Calculated properties

a-InZnO (In:Zn = 5:1), In atom (with a share of the trapped electrons; neighbours O at 2.13, 2.15, 2.34 and 2.54 Å; nearest metal In at 2.93 Å; 1.7 Å from the defect) at an O vacancy holding one H (charge -1; as H on metal; the missing O was bonded to 3 In; nearest metals In at 1.7 Å, In at 1.9 Å, In at 2.3 Å, Zn at 3.0 Å and In at 3.8 Å) by LAK on r²SCAN geometries (remark: such values missed their lab check, which had only other elements; a learned potential made the glass; it may ionize in a larger cell; metals trap two of the electrons, and in HSE06 such forms are almost never as stable as charge +1; the sign means little, as η is near 1) -> ¹¹⁵In NQCC (C_Q) -319 MHz, quadrupolar asymmetry parameter η_Q 0.84
interstitial Al in amorphous HfAl2O5, charge +3, mean over cells by r²SCAN+rVV10 on r²SCAN geometries (remark: not checked against measurements; a learned potential made the glass; a saddle is unconfirmed; may be too low, as a lower state was found; a lower path may be missing; the glass settles at the lowest site, which raises the barrier) -> barrier to diffuse 10 Å from its lowest-energy site 3.92 eV
*BH3 → *BH2 + *H over Rh(100) by harmonic transition-state theory on rev-vdW-DF2 (remark: this method missed its lab check on barriers) -> decadic logarithm of the forward rate coefficient in s⁻¹ at 200 °C 13.0, decadic logarithm of the forward rate coefficient in s⁻¹ at 300 °C 13.1, decadic logarithm of the forward rate coefficient in s⁻¹ at 400 °C 13.1, log10 k_b (s⁻¹ per site, unit coverages) at 300 °C 8.4, log10 of the probability of reaction per surface impingement from the gas at 300 °C 0.0
amorphous Si42C10O64 cell representing H-free SiOC with 9 at.% C, reaction Si-C + CH3OH → Si-OCH3 + H-C of one molecule with one Si-C bond, at one 1.97 Å bond picked for a low product, with the attacked Si bonded to 3 O and 1 C, and the leaving C to 4 Si at angles of 100°, 110° and 111° to the bond, in the product by r²SCAN+rVV10 (remark: the glass is a bond-switching model) -> atoms-in-molecules (AIM) charge on the Si undergoing attack 3.25 e, Bader charge on the leaving C atom -2.16 e, Bader charge of the molecule-derived O -1.39 e, Bader charge on the transferred H atom 0.06 e